DFT results

DFT (r2SCAN) gives nitrogen substituting for oxygen together with added fluorine near the amorphous SiO₂/amorphous InGaZnO₄ interface (1.3 Å into the amorphous InGaZnO4 from interface 1) (remark: one site in one model; includes a wider rearrangement of the stack; a lower state of another sort isn't counted; an unsure charge correction; its depth differs with its charge; not checked against measurements) an energy change on passivation, atoms exchanged with F₂ molecules, Fermi level at midgap of amorphous InGaZnO₄ (negative if exothermic) of -3.88 eV and a reaction energy of passivation by HF with release of 1/2 H₂, Fermi level at midgap of amorphous InGaZnO₄ (negative = exothermic) of -1.06 eV.